Calculated properties

formula & space group & theory & free-carrier plasma energy without interband screening [eV] & position of the lowest plasmon resonance [eV] & solar absorptance α$_{s}$ (opaque) [%] & visible transmittance T$_{vis}$ at a film thickness of 10 nm [%] & average interband ε₂ between 800 and 2500 nm \\
\hline
cubic W$_{6}$AlGe (tungsten aluminum germanide) & No. 200 & r2SCAN & 5.36 & 22.60 & 41 & 13 & 33 \\